Computed values

| formula | symmetry | case | functional | remark | result |
|---|---|---|---|---|---|
| 1T-HfS2 | - | Pd-on-Hf substitution | r2SCAN+rVV10 | the spin is unsure; a lower state may be missing | N_unpaired (q = -1) 1; N_unpaired (q = -2) 0.0; μ_Pd in the PAW sphere at defect charge state q = -1 0.42 μB |
| monoclinic Al7BN8 | No. 8 | Fe-on-Al substitution, ordered alloy, Wyckoff position 4b, coordinated by 4 N at an average distance of 1.90 Å | r²SCAN | - | N_unpaired (q = +3) 2; N_unpaired (q = +1) 4; N_unpaired (q = 0) 5; N_unpaired (q = -1) 4; N_unpaired (q = -2) 3; μ_Fe in the PAW sphere at defect charge state q = +3 1.61 μB |
| rutile MgF2 | P42/mnm | vanadium (V, which isn't a vacancy) on Mg's site | r²SCAN | - | N_unpaired (q = +2) 1; N_unpaired (q = +1) 2; N_unpaired (q = 0) 3; μ_V in the PAW sphere at defect charge state q = +2 0.98 μB; μ_V in the PAW sphere at defect charge state q = +1 1.86 μB; μ_V in the PAW sphere at defect charge state q = 0 2.71 μB |
| ferroelectric LiTaO3 | - | Sr-on-Li substitution | r²SCAN | - | N_unpaired (q = +1) 0.0; N_unpaired (q = 0) 1 |
| MgAl2O4 spinel | Fd-3m | K on Mg's site | r²SCAN | - | N_unpaired (q = 0) 1; N_unpaired (q = -1) 0.0 |
| monoclinic GaAl7N8 | No. 8 | Au in an interstitial position, alloy with ordered site occupancies | r²SCAN | the spin is unsure; a lower state may be missing | N_unpaired (q = +1) 0.0; N_unpaired (q = 0) 1; N_unpaired (q = -1) 0.0; μ_Au in the PAW sphere at defect charge state q = 0 0.25 μB |
| wurtzite CdS | - | Pt-on-Cd substitution | r2SCAN+rVV10 | the spin is unsure | N_unpaired (q = 0) 2; N_unpaired (q = -1) 1; μ_Pt in the PAW sphere at defect charge state q = 0 0.99 μB; μ_Pt in the PAW sphere at defect charge state q = -1 0.49 μB |
| Y3Al5O12 garnet | - | Ni in an interstitial position | r²SCAN | a lower state may be missing | N_unpaired (q = +4) 0.0; N_unpaired (q = +2) 2; N_unpaired (q = +1) 1; N_unpaired (q = 0) 0.0; μ_Ni in the PAW sphere at defect charge state q = +2 1.58 μB; μ_Ni in the PAW sphere at defect charge state q = +1 0.86 μB |
| B-Nb2O5 | No. 15 | Sr-on-Nb substitution | r²SCAN | the spin is unsure | N_unpaired (q = +3) 2; N_unpaired (q = +1) 0.0; N_unpaired (q = 0) 1; N_unpaired (q = -1) 0.0; N_unpaired (q = -3) 0.0; μ_Sr in the PAW sphere at defect charge state q = +3 0.00 μB |
| alpha-quartz GeO2 | No. 152 | Au in an interstitial position | r²SCAN | the spin is unsure; a lower state may be missing | N_unpaired (q = +3) 0.0; N_unpaired (q = +2) 1; N_unpaired (q = +1) 0.0; N_unpaired (q = -1) 0.0; μ_Au in the PAW sphere at defect charge state q = +2 0.54 μB |
| Ga3AlP4 | P-43m | Mn on Ga's site, an ordered alloy | r²SCAN | - | N_unpaired (q = +1) 3; N_unpaired (q = 0) 4; N_unpaired (q = -1) 5; μ_Mn in the PAW sphere at defect charge state q = +1 3.39 μB; μ_Mn in the PAW sphere at defect charge state q = 0 3.78 μB; μ_Mn in the PAW sphere at defect charge state q = -1 4.16 μB |
| monoclinic ZrO2 | P21/c | interstitial Mo | r²SCAN | the spin is unsure; a lower state may be missing | N_unpaired (q = -1) 1 |